Calculated properties

## GaAl4NAs4 (Cm), V_N^×, supercell size: 50 atoms
r2SCAN+D3(BJ)-ATM results
net spin moment of the cell: 1 μB
largest spin moment on one atom: 0.053 μB

## Ca4Sb2S (I-42d), Ca_i^×, supercell size: 28 atoms
DFT (r2SCAN) results
remark: doubtful: the moment doesn't fit the electron count, so bands are partly filled on this k-mesh
net spin moment of the cell: 0.807 μB
largest spin moment on one atom: 0.173 μB

## cubic perovskite SrSiO3, Cu_Si, substituted fraction x = 1/8
AM05 results
remark: doubtful: the moment doesn't fit the electron count, so bands are partly filled on this k-mesh
net spin moment of the cell: 2.072 μB
largest spin moment on one atom: 0.837 μB

## Gd5Se2O10Br3 (C2/m), Sb_Se, substituted fraction x = 1/4
DFT (r2SCAN) results
net spin moment of the cell: 71 μB
largest spin moment on one atom: 6.925 μB

## tetragonal Ru2Ge3, W_Ru (site 1 of 3), substituted fraction x = 1/16
DFT (PBEsol) results
remark: doubtful: the moment doesn't fit the electron count, so bands are partly filled on this k-mesh
net spin moment of the cell: 1.654 μB
largest spin moment on one atom: 0.480 μB

## chalcopyrite MgSiAs2, Sn_As, 12.5% Sn doping
DFT (PBEsol) results
remark: doubtful: the moment doesn't fit the electron count, so bands are partly filled on this k-mesh
net spin moment of the cell: 0.831 μB
largest spin moment on one atom: 0.151 μB

## B-Ta2O5, Mo_Ta, 12.5% Mo doping
PBEsol+SOC results
net spin moment of the cell: 0.994 μB
largest spin moment on one atom: 0.710 μB
largest orbital moment on one atom, in size: 0.075 μB

## Zn4P6N12O (I-43m), In_Zn, substituted fraction x = 1/8
DFT (PBEsol) results
net spin moment of the cell: 1 μB
largest spin moment on one atom: 0.176 μB